Calculated properties

[DD-PBE0 on HSE06 geometries] cubic diamond (carbon), mercury on a lattice site (Hg_C), charge -1, spin 1/2, about C3v symmetry, nucleus: C with 3 C at 1.48 to 1.51 Å and 1 Hg at 1.92 Å, 3.12 Å from the atom with the most spin, mean of 3 alike: ¹³C Fermi contact term a = 2.50 MHz, axial component b of the carbon-13 hyperfine tensor (A∥ = a + 2b) = 6.02 MHz, Voronoi spin population of the atom = 0.046 electrons